Simulation summary

Task: estimate the PBE+D3(BJ) result for orthorhombic InB6P7 in #42.
Answer: average DOS within approximately ±0.4 eV of the Fermi level 0.075 states/eV per atom

Task: estimate the PBEsol result for tetragonal Sr2Cs2Cl3Br3 in #115 (remark: doubtful).
Answer: hole effective mass mh* harmonically averaged over directions 2.027 m0

Q: What does r²SCAN give for tetragonal GaScB2N4 in #111?
A: The calculated band gap is 2.72 eV.

Task: estimate the HSE06 result for monoclinic disilver carbonate (Ag2CO3) in #15 (same cell size and shape as K2CO3).
Answer: calculated band gap 2.05 eV
Experimentally, unstrained Ag2CO3 (monoclinic, P21/m) has a band gap of 2.5 eV.

Task: estimate the PBEsol result for monoclinic PdFeAs2Se2 in #4 ([100]–[010] shear strain: +1.5%) (remark: doubtful: the gap is so narrow that the bands may be inverted).
Answer: hole effective mass mh* harmonically averaged over directions 0.647 m0

Task: estimate the AM05 result for tetragonal Zn5V4 in #139 (biaxially strained by +0.8% in the (001) plane).
Answer: calculated band gap 0.00 eV

Task: estimate the PBE result for rhombohedral Ba2SbTaS6 in #148.
Answer: effective mass of electrons 0.17 m0

Q: What does PBE give for Si3Ge3N8 in Pm?
A: The cell volume per atom is 11.6 Å3/atom.